| compound | symmetry | method | remark | effective mass of electrons [m0] |
|---|---|---|---|---|
| Rb5LiSOTe | P4mm | r2SCAN+D3(BJ)-ATM | - | 0.40 |
| HfRuBr6 | P-31m | rVV10 | doubtful | 1.45 |